Calculated properties

Crystal; Symmetry; Case; Method; Result; experimental value
Sc3GeN2; P21/m; no spin; r2SCAN meta-GGA; "ρ_calc 4.32 g/cm³; cohesive energy of the solid 5.78 eV/atom; total DOS at the Fermi energy 0.311 per eV per atom"; -
CuIn2AsTe2; I-4m2; -; r2SCAN meta-GGA; "ρ_calc 5.80 g/cm³; formation energy with respect to competing phases 2 meV per atom; cohesive energy of the solid 3.06 eV/atom"; -
La2N2S; C2/m; -; r2SCAN meta-GGA; "ρ_calc 5.88 g/cm³; formation energy with respect to competing phases 22 meV per atom; cohesive energy of the solid 5.85 eV/atom"; -
Ti2Sn3O10; Cmmm; -; r2SCAN meta-GGA; "ρ_calc 5.93 g/cm³; formation energy with respect to competing phases 25 meV per atom; cohesive energy of the solid 5.60 eV/atom"; -
Tm (thulium); R-3m; -; r2SCAN meta-GGA; "ρ_calc 9.25 g/cm³; total DOS at the Fermi energy 0.70 per eV per atom"; Tm (P63/mmc): density 9.33 g/cm³ (298 K, X-ray density)
ordered Cu2Te2.5S0.5; Pmmn; -; r2SCAN meta-GGA; "ρ_calc 6.57 g/cm³; formation energy with respect to competing phases 96 meV per atom; cohesive energy of the solid 3.01 eV/atom; total DOS at the Fermi energy 0.56 per eV per atom"; -
LaGaOSe2; Pca21; -; r2SCAN meta-GGA; "ρ_calc 5.76 g/cm³; formation energy with respect to competing phases -12 meV per atom; cohesive energy of the solid 4.99 eV/atom"; -
Mg5Au4Bi; P4/mmm; -; r2SCAN meta-GGA; "ρ_calc 9.60 g/cm³; formation energy with respect to competing phases 39 meV per atom; cohesive energy of the solid 2.96 eV/atom; total DOS at the Fermi energy 0.31 per eV per atom"; -
Hf2CuGe2; P4/mbm; -; r2SCAN meta-GGA; "ρ_calc 11.08 g/cm³; formation energy with respect to competing phases 125 meV per atom; cohesive energy of the solid 5.36 eV/atom; total DOS at the Fermi energy 0.23 per eV per atom"; -
BaCdSbF; P4/nmm; -; r2SCAN meta-GGA; "ρ_calc 6.21 g/cm³; formation energy with respect to competing phases -24 meV per atom; cohesive energy of the solid 3.66 eV/atom"; -
In3Se2; R-3m; -; r²SCAN+rVV10; "ρ_calc 6.34 g/cm³; formation energy with respect to competing phases 40 meV per atom; cohesive energy of the solid 3.15 eV/atom; total DOS at the Fermi energy 0.23 per eV per atom"; -
BaCu3Se3; Pm-3n; -; r2SCAN meta-GGA; "ρ_calc 6.04 g/cm³; formation energy with respect to competing phases 14 meV per atom; cohesive energy of the solid 3.85 eV/atom; total DOS at the Fermi energy 0.24 per eV per atom"; -
CdZn2O3; Imm2; -; r2SCAN meta-GGA; "ρ_calc 6.15 g/cm³; formation energy with respect to competing phases 46 meV per atom; cohesive energy of the solid 3.55 eV/atom"; -
NiGa2O4 (nickel gallate); Imma; -; r2SCAN meta-GGA; "ρ_calc 6.18 g/cm³; formation energy with respect to competing phases -36 meV per atom; cohesive energy of the solid 4.96 eV/atom"; -
inverse spinel magnesium indium sulfide; Imma; -; r²SCAN+rVV10; "ρ_calc 4.12 g/cm³; formation energy with respect to competing phases -7 meV per atom; cohesive energy of the solid 3.83 eV/atom"; MgIn2S4 (spinel, Fd-3m): density 4.132 g/cm³ (X-ray density)
VWB2; Amm2; -; r2SCAN meta-GGA; "ρ_calc 11.02 g/cm³; formation energy with respect to competing phases -14 meV per atom; cohesive energy of the solid 6.95 eV/atom; total DOS at the Fermi energy 0.42 per eV per atom"; -
ordered Mg0.5Hg0.25Cd0.25Se; I-42m; -; r²SCAN+rVV10; "ρ_calc 5.15 g/cm³; formation energy with respect to competing phases 26 meV per atom; cohesive energy of the solid 3.02 eV/atom"; -
wurtzite mercury selenide; P63mc; -; r²SCAN+rVV10; "ρ_calc 8.00 g/cm³; formation energy with respect to competing phases 29 meV per atom; cohesive energy of the solid 1.95 eV/atom; total DOS at the Fermi energy 0.01 per eV per atom"; HgSe (F-43m): density 8.25 g/cm³ (300 K), cohesive energy 344 kJ/mol (heats of formation)
η-Mo3Fe3N; Fd-3m; -; r2SCAN meta-GGA; "ρ_calc 9.01 g/cm³; formation energy with respect to competing phases 21 meV per atom; cohesive energy of the solid 5.22 eV/atom; total DOS at the Fermi energy 0.77 per eV per atom"; -
ilmenite-type MgGeO3; R-3; -; r²SCAN+rVV10; "ρ_calc 5.00 g/cm³; cohesive energy of the solid 5.29 eV/atom"; density 4.97 g/cm³ (ilmenite)
gasparite-(La) (lanthanum arsenate); -; -; r2SCAN meta-GGA; "ρ_calc 5.53 g/cm³; formation energy with respect to competing phases -186 meV per atom; cohesive energy of the solid 5.64 eV/atom"; -
Zr2BS; R-3m; -; r2SCAN meta-GGA; "ρ_calc 5.68 g/cm³; formation energy with respect to competing phases 23 meV per atom; cohesive energy of the solid 6.49 eV/atom; total DOS at the Fermi energy 0.31 per eV per atom"; -
2H-calcium digermanide; -; -; r2SCAN meta-GGA; "ρ_calc 4.37 g/cm³; formation energy with respect to competing phases -43 meV per atom; cohesive energy of the solid 3.84 eV/atom; total DOS at the Fermi energy 0.09 per eV per atom"; -
TiTcSn4; I422; -; r2SCAN meta-GGA; "ρ_calc 8.30 g/cm³; formation energy with respect to competing phases 53 meV per atom; cohesive energy of the solid 4.14 eV/atom; total DOS at the Fermi energy 0.44 per eV per atom"; -
AgCuHgGeTe4; I-4; -; r2SCAN meta-GGA; "ρ_calc 6.51 g/cm³; formation energy with respect to competing phases -1 meV per atom"; -
Ca2Ga3Ge; Pmm2; -; r2SCAN meta-GGA; "ρ_calc 4.43 g/cm³; formation energy with respect to competing phases 3 meV per atom; cohesive energy of the solid 3.37 eV/atom; total DOS at the Fermi energy 0.25 per eV per atom"; -
MgTa2S4; P-3m1; -; r²SCAN+rVV10; "ρ_calc 6.98 g/cm³; formation energy with respect to competing phases 144 meV per atom; cohesive energy of the solid 5.66 eV/atom"; -
WZnAl2; I-4m2; -; r2SCAN meta-GGA; "ρ_calc 8.68 g/cm³; formation energy with respect to competing phases 34 meV per atom; cohesive energy of the solid 4.28 eV/atom; total DOS at the Fermi energy 0.10 per eV per atom"; -
CeAs; Fm-3m; -; r2SCAN meta-GGA; "ρ_calc 6.32 g/cm³; formation energy with respect to competing phases -294 meV per atom; cohesive energy of the solid 5.17 eV/atom; total DOS at the Fermi energy 0.80 per eV per atom"; cohesive energy 247 kcal/mol (six-coordinate structure)
K4ZnBi2; R-3m; -; r²SCAN+rVV10; "ρ_calc 3.48 g/cm³; formation energy with respect to competing phases 12 meV per atom; cohesive energy of the solid 1.95 eV/atom"; -
ordered DyOI0.5Br0.5; P4mm; -; r²SCAN+rVV10; "ρ_calc 7.16 g/cm³; formation energy with respect to competing phases 5 meV per atom"; -
ScVSi; P4/nmm; -; r2SCAN meta-GGA; "ρ_calc 4.14 g/cm³; formation energy with respect to competing phases 2 meV per atom; cohesive energy of the solid 5.14 eV/atom; total DOS at the Fermi energy 0.50 per eV per atom"; -